PBEsol run on RhIr₃Sr₂ (space group R3̄m), substitutional europium on the strontium site, 1-in-8 replacement finished: lattice constant a = 5.353 Å, lattice constant c = 13.42 Å, mean distance from the doped site to its 16 nearest neighbours = 3.145 Å, change in volume per atom = -0.235 %
r2SCAN run on VTi₇Si₈ (space group Pmmm), substitutional germanium on the silicon site (next to 4 Si, 7 Ti and 1 V), 1-in-16 replacement finished: lattice constant a = 4.198 Å, lattice constant b = 7.180 Å, lattice constant c = 7.579 Å, mean distance from the doped site to its 12 nearest neighbours = 2.768 Å, change in volume per atom = 0.742 %